Simulation summary

[HSE06-D3//r²SCAN+rVV10] AlMe3 adsorbed on dried amorphous SiO2, with strained, exposed Si and 1.4 free OH per nm², coverage 0.69 per nm², reacted: split into AlC2H6 (on O) and CH3 (on Si), 1 Al-C bond opened (remark: the same calculation in r2SCAN+rVV10 missed its lab check; one small patch, and a learned potential made the glass; counts from the monomer, though the vapour can be largely dimers; the surface is metastable, as it has a lower form; other products may be lower): reactive adsorption energy from the gas (negative if exothermic) = -3.91 eV
[r²SCAN+rVV10] W(NtBu)2(NMe2)2 adsorbed on bare W(110), coverage 0.67 per nm², reacted: split into WC10H24N3 (on W) and C2H6N (on W), 1 W-N bond opened (remark: this method missed its lab check; other products may be lower): reactive adsorption energy from the gas (negative if exothermic) = -5.56 eV
[rev-vdW-DF2//r²SCAN+rVV10] SiHCl3 adsorbed on bare α-Al2O3(0001), coverage 0.73 per nm², reacted: split into SiHCl2 (on Al and O) and Cl (on Al), 1 Si-Cl bond opened (remark: not checked against measurements; other products may be lower): reactive adsorption energy from the gas (negative if exothermic) = -2.00 eV
[rev-vdW-DF2//r²SCAN+rVV10] AlCl₃ on F/H-terminated GaN(101̄0) (one F atop every surface Ga, one H atop every surface N), coverage 1.01 per nm², reacted: split into AlFCl2 (with F from the surface, on F) and Cl (on Ga), 1 Al-Cl bond opened (remark: not checked against measurements; counts from the monomer, though the vapour can be largely dimers; other products may be lower): reactive adsorption energy from the gas (negative if exothermic) = -2.06 eV
[r²SCAN+rVV10] HBr adsorbed on the clean MgO(100) surface, coverage 0.71 per nm², reacted: split into Br (on Mg) and H (on O), 1 Br-H bond opened (remark: not checked against measurements; other products may be lower): reactive adsorption energy from the gas (negative if exothermic) = -1.51 eV
[ωB97M-V//r²SCAN+rVV10] InCl₃ on the bare p(2×2)-reconstructed Si(100) surface with buckled dimers, coverage 0.85 per nm², reacted: split into In (on Si) and 3 × Cl (on Si), 3 In-Cl bonds opened (remark: the same calculation in r2SCAN+rVV10 missed its lab check; counts from the monomer, though the vapour can be largely dimers; other products may be lower): reactive adsorption energy from the gas (negative if exothermic) = -4.67 eV
[RPBE-D3//r²SCAN+rVV10] 1,3-dimethylimidazol-2-ylidene adsorbed on Si0.5Ge0.5(100)-(2×1), with one H on each dimer atom, coverage 0.82 per nm², reacted: C5H9N2 (with H from the surface, unbound) (remark: not checked against measurements; one random arrangement of the alloy; other products may be lower): reactive adsorption energy from the gas (negative if exothermic) = -1.15 eV
[HSE06-D3//r²SCAN+rVV10] SiH₂Cl₂ adsorbed on the clean AlN(101̄0) surface, coverage 1.08 per nm², reacted: split into SiH2Cl (on Al and N) and Cl (on Al), 1 Si-Cl bond opened (remark: not checked against measurements; other products may be lower): reactive adsorption energy from the gas (negative if exothermic) = -4.26 eV
[r²SCAN+rVV10] SiH3(NiPr2) adsorbed on Ge(100)-(2×1), with one Cl on each dimer atom, coverage 0.78 per nm², reacted: split into SiC6H16NCl (with Cl from the surface, unbound) and H (on Ge), 1 Si-H bond opened (remark: not checked against measurements; other products may be lower): reactive adsorption energy from the gas (negative if exothermic) = -1.02 eV
[r²SCAN+rVV10] NF₃ adsorbate on monoclinic HfO₂(001) bearing 7.6 bridging F per nm² from fluorination, coverage 0.95 per nm², reacted: split into NO (with O from the surface, unbound) and 3 × F (on Hf), 3 F-N bonds opened (remark: not checked against measurements; one of several forms of this termination; the surface is metastable, as it has a lower form; other products may be lower): reactive adsorption energy from the gas (negative if exothermic) = -4.93 eV
[r²SCAN+rVV10] thiophene adsorbed on bare Co(0001), coverage 1.19 per nm², reacted: its S on 2 Co, 1 of its C on 3 Co, 3 of its C on 1 Co, rearranged, and in the adsorbate 1 S-C bond opened (remark: this method missed its lab check; other products may be lower): reactive adsorption energy from the gas (negative if exothermic) = -2.58 eV
[rev-vdW-DF2] TiCl₄/CoSi₂(111), clean surface, Si-Co-Si trilayer termination, coverage 0.91 per nm², reacted: split into TiCl3 (on Co and Si) and Cl (on Co and Si), 1 Ti-Cl bond opened (remark: not checked against measurements; other products may be lower): reactive adsorption energy from the gas (negative if exothermic) = -1.14 eV
[r²SCAN+rVV10] NF₃ adsorbed on the clean NiAl(110) surface, coverage 1.08 per nm², reacted: split into N (on Al and Ni) and 3 × F (on Al), 3 F-N bonds opened (remark: this method missed its lab check; other products may be lower): reactive adsorption energy from the gas (negative if exothermic) = -10.69 eV
[RPBE-D3//r²SCAN+rVV10] Si(nPr)Cl3 adsorbed on hydroxylated monoclinic ZrO2(-111), with 4.5 bridging OH per nm², coverage 0.75 per nm², reacted: split into SiC3H7Cl2 (on O and Zr) and Cl (on Zr), 1 Si-Cl bond opened (remark: not checked against measurements; other products may be lower): reactive adsorption energy from the gas (negative if exothermic) = -1.83 eV
[rev-vdW-DF2//r²SCAN+rVV10] EtOH adsorbed on bare bixbyite Y2O3(111), coverage 0.52 per nm², reacted: split into C2H5O (on Y) and H (on O), 1 O-H bond opened (remark: other products may be lower): reactive adsorption energy from the gas (negative if exothermic) = -2.34 eV
[rev-vdW-DF2//r²SCAN+rVV10] SiH4 adsorbed on bare wurtzite ZnO(10-10), coverage 0.75 per nm², reacted: split into SiH3 (on O) and H (on Zn), 1 Si-H bond opened (remark: not checked against measurements; other products may be lower): reactive adsorption energy from the gas (negative if exothermic) = -1.49 eV